DFT results

Formula	Symmetry	Theory	Remark	Mean electron mass [electron masses]
Ba3CaTe4	Cmmm	PBEsol	doubtful	0.36
CaH₄O₂BrCl	Cm	PBEsol	-	0.45
BaSr₂Sc₂O₆	I4/mmm	PBEsol	-	1.07
Cu₂ZnSiS₂Se₂	P1	r²SCAN	-	0.18
caesium silver bismuth chloride (Cs₂AgBiCl₆)	I4/m	PBEsol	-	0.38
Be4Si4SbNAs6	P1	r²SCAN+D3(BJ)	doubtful: the gap is so narrow that the bands may be inverted	0.28
lanthanum orthoantimonate (LaSbO₄)	C2/c	PBEsol+D3(BJ)	-	0.43
PtSe₂Br₂	C2/m	HLE17	-	1.36
ordered CdSiAs₀.₅P₁.₅	C2	r²SCAN+D4	-	0.34
LiBa₂Sr₂B₃N₆	Fmmm	AK13	-	1.14
ordered Sr₂Si₀.₅Ge₀.₅O₄	Cmmm	PBEsol	-	0.43
LiMgH₃	R-3	PBEsol	-	0.50
Cu₃AgGe₄P₄S₄	R3m	HSE06	-	0.11
BaPbIn₄O₈	P2/m	r²SCAN	-	0.61
Li4Ga4S4Te3Se	P1	r²SCAN	-	0.37
ordered CaMgSi₀.₇₅Ge₀.₂₅	I4mm	r²SCAN	doubtful: the gap is so narrow that the bands may be inverted	0.26